DFT results

r²SCAN run on ordered Ga0.875Al0.125P0.25As0.75 (R3m), iron substitutional on gallium (Fe_{Ga}) (site 6 of 7), on 1 of 21 sublattice sites finished: lattice constant a = 3.968 Å, lattice constant c = 77.81 Å, mean distance from the doped site to its 4 nearest neighbours = 2.420 Å, change in volume per atom = -0.047 %
r²SCAN run on ordered In0.875Ga0.125P0.625As0.375 (P3m1) finished: lattice constant a = 4.182 Å, lattice constant c = 27.53 Å
r²SCAN run on Mg3Y3Rh2Zn (P31m), titanium substitutional on yttrium (Ti_{Y}), on 1 of 9 sublattice sites finished: lattice constant a = 7.389 Å, lattice constant c = 3.951 Å, mean distance from the doped site to its 11 nearest neighbours = 3.008 Å, change in volume per atom = -2.227 %
rVV10 run on CuAs2Se (P3m1) finished: lattice constant a = 3.837 Å, lattice constant c = 7.034 Å
r²SCAN run on Zn2NBr (Pna21), carbon substitutional on nitrogen (C_{N}), on 1 of 8 sublattice sites finished: lattice constant a = 6.261 Å, lattice constant b = 7.512 Å, lattice constant c = 6.172 Å, mean distance from the doped site to its 4 nearest neighbours = 1.944 Å, change in volume per atom = 0.615 %
HSE06 run on CuTa2O6 (Imm2), niobium substitutional on tantalum (Nb_{Ta}), on 1 of 8 sublattice sites finished: lattice constant a = 5.612 Å, lattice constant b = 7.501 Å, lattice constant c = 5.186 Å, mean distance from the doped site to its 6 nearest neighbours = 1.998 Å, change in volume per atom = 0.387 %
r²SCAN run on LaAu4AgGa2 (R-3m), Cd substituting for Ag, 1 in 4 finished: lattice constant a = 4.445 Å, lattice constant c = 28.39 Å, mean distance from the doped site to its 8 nearest neighbours = 2.856 Å, change in volume per atom = 0.723 %
r²SCAN run on BaSrGe3 (C2/c) finished: lattice constant a = 4.919 Å, lattice constant b = 27.74 Å, lattice constant c = 4.200 Å